r2SCAN meta-GGA predicts that cubic MgPdAgIn (space group #216) has a phonon energy ħω below which 50% of the resistivity ρ(77 K) arises of 8.4 meV. r2SCAN meta-GGA gives TiB (space group Pnma) a phonon energy ħω below which 50% of the resistivity ρ(77 K) arises of 31 meV. PBEsol + SOC gives NiCuSb2 (space group P-3m1) a phonon energy ħω below which 50% of the resistivity ρ(77 K) arises of 12 meV. r2SCAN meta-GGA predicts that ScZn2 (space group P63/mmc) has a phonon energy ħω below which 50% of the resistivity ρ(77 K) arises of 16 meV. r2SCAN meta-GGA gives hexagonal LuNi2Al3 (space group #191) a phonon energy ħω below which 50% of the resistivity ρ(77 K) arises of 12 meV. r2SCAN meta-GGA gives tetragonal CaRu2P2 (space group #139) a phonon energy ħω below which 50% of the resistivity ρ(77 K) arises of 12 meV. PBEsol + SOC gives tetragonal Ta2Co (space group #140) a phonon energy ħω below which 50% of the resistivity ρ(77 K) arises of 13 meV. r2SCAN meta-GGA gives hexagonal Pd6Sn2As (space group #189) a phonon energy ħω below which 50% of the resistivity ρ(77 K) arises of 7.0 meV.